crystal  symmetry  method  result
ZnP2  I4122  r²SCAN+rVV10  magnetic moment per atom 0.00 μB/atom
Ca₂CuFeO₆  R3̄  r²SCAN+U  enthalpy of formation -1.91 eV atom⁻¹